crystal; space group; case; functional; remark; calculated lowest direct band-gap energy E_dir [eV]; observed
rhombohedral LiICl2; R-3m; -; HSE06@PBE; -; 3.046; -
tetragonal LuTaO4; P-4m2; under an applied pressure of 9 GPa; mBJ; -; 4.364; -
tetragonal InBN2; P-4m2; +0.5% uniaxial strain parallel to [110]; LDA; -; 0.919; -
orthorhombic ZnIn2S2Se2; Cmm2; -; PBE; -; 0.899; -
YHF2; P4/mmm; -; PBE; -; 4.136; -
rhombohedral Zr3Si3N8; R3; -; LDA; -; 2.346; -
trigonal K2Sb2Al2O7; P-3m1; [1-100], [0001] shear strain component = +3.6%; HSE06@PBE; -; 4.691; -
tetragonal Pb3ZrTi2O9; P4mm; +0.8% uniaxial strain parallel to [001]; LDA; -; 2.791; -
cubic K2SeBr6; Fm-3m; under an applied pressure of 2 GPa; HSE06@PBE; doubtful: the step to a band edge, which was taken from another method's bands, may not hold here; 2.754; -
orthorhombic Y2TaNbO8; C222; under an applied pressure of 3 GPa; PBE; -; 2.232; -
ZrO2; P42/nmc; -1.5% biaxial strain in the (001) plane, other dimensions held; revPBE; -; 4.270; ZrO2 (tetragonal, P42/nmc): smallest direct gap = 5.87 eV (film, nanostructure, 5 nm layers in Al2O3 nanolaminate, Al2O3 absorption subtracted, optical transmission and reflection)
trigonal ZnSiN2; P3m1; (0001) biaxial strain, ε = +2.4%; B3LYP; -; 2.075; -